Computed values

gaseous ZrF4(py), name: tetrafluoro(pyridine)zirconium / G0W0@ωB97X-D3(BJ)//ωB97X-D3(BJ) (remark: not checked against measurements) / negative of the energy of occupied level 19 relative to vacuum, counted from the highest, degenerate levels grouped: 26.3 eV / negative of the energy of occupied level 20 relative to vacuum, counted from the highest, degenerate levels grouped: 30.3 eV / negative of the energy of occupied level 21 relative to vacuum, counted from the highest, degenerate levels grouped: 34.4 eV / negative of the energy of occupied level 22 relative to vacuum, counted from the highest, degenerate levels grouped: 35.5 eV / negative of the energy of occupied level 23 relative to vacuum, counted from the highest, degenerate levels grouped: 39.5 eV
Q³ α-cristobalite SiO$_{2}$(101) surface (4.9 SiOH nm⁻²), band of the Si-O stretch of OH bonded to Si (mixed with the bend of OH bonded to Si; motion of the slab's own bonds; one mode per cell) at the reacting site before the step O-Hf(OMe)3* + H2S → O-Hf(OMe)2(SH)* + MeOH (earlier: Hf(OMe)4 monomer binds at O-H and loses OMe as MeOH), 1.6 nm² cell / GGA-PBEsol (remark: not checked against measurements) / surface-normal component of the infrared intensity per cell: 3.2 km/mol
amorphous Si3N4 with 4.3 NH2 and 4.3 NH per nm², etch step (*N)3Si(NH2) + HCl(g) → (*N)2SiCl(NH2) + *NH (HCl breaking the Si-N back bond), at a site where one Si atom starts bonded to N at 1.73, N at 1.73, N at 1.79, N at 1.79 Å, 1.16 nm² cell / rev-vdW-DF2//r2SCAN+rVV10 (remark: not checked against measurements; a proton is already shared or passed in the adsorbed state; one patch of a glass that a learned potential made; one site of one small amorphous model; the surface is metastable, as it has a lower form) / E$_{ads}$ before reaction (negative = bound): -1.26 eV
sapphire (Al$_{2}$O$_{3}$), Zn–C complex (Zn$_{\mathrm{Al}}$–C$_{\mathrm{O}}$), charge -1, spin 1, about C1 symmetry, nucleus: Al with 5 O at 1.86 to 1.99 Å and 1 C at 1.94 Å, 1.94 Å from the atom with the most spin / DD-PBE0 on HSE06 geometries (remark: the isotropic part lacks core polarization) / ²⁷Al Fermi contact coupling A$_{iso}$: 29.5 MHz / b(²⁷Al) = (A$_{∥}$ − A$_{iso}$)/2: 5.26 MHz
Ge(100)-p(2×2) (clean, buckled dimers), C atom (bonded to 3 H and N; one of 6 alike) of intact adsorbed SiH(NMe2)3, coverage 0.78 per nm² / r2SCAN ΔSCF on r2SCAN+rVV10 geometries (remark: its lab check passed, but had no case like this) / binding energy E$_{b}$ of the carbon 1s level with respect to the vacuum level of the surface without adsorbates (calibrated to one measured line): 292.15 eV
aqueous oxidation of the Ge-Ge bond of GeH3-GeH3 (a cluster model of germanium) by H2O2, 3 further explicit waters, etchant at 1 mol/L, one-step oxidation / ωB97M-V/SMD//B3LYP-D4 (remark: this method missed its lab check; the change with temperature is unreliable; ωB97M-V's barriers for Ge and SiGe are far above those from measured etch rates) / lg(k/s⁻¹) per bond from Eyring theory at 80 °C and c(etchant) = 1 mol/L: -13.9
bare Mo(110) surface, N atom (bonded to 2 H and C, and to Mo of the surface) of intact adsorbed tBuNH2, coverage 0.89 per nm² / r2SCAN+rVV10 / N-H bond distance: 1.02 angstrom / N-C bond distance: 1.50 angstrom / d(N–Mo_surf): 2.32 angstrom / Δz above the uppermost heavy atom of the adsorbate-free surface: 2.4 angstrom
(0001)-oriented hexagonal La$_{2}$O$_{3}$ with a hydroxylated surface carrying 10.0 OH sites per nm², O atom (in C4H10AlO; bonded to C and Al, and to La of the surface; accepting 2 H bonds from O) of the adsorbed product of the step O-H* + AlMe2(OiPr) → O-AlMe(OiPr)* + CH4, coverage 0.83 per nm² / r2SCAN ΔSCF on r2SCAN+rVV10 geometries (remark: its lab check passed, but had no case like this; one of several forms of this termination; the surface is metastable, as it has a lower form; the product may have lower forms; a little less sure, as it converged slowly) / binding energy E$_{b}$ of the oxygen 1s level with respect to the vacuum level of the surface without adsorbates (calibrated to one measured line): 535.03 eV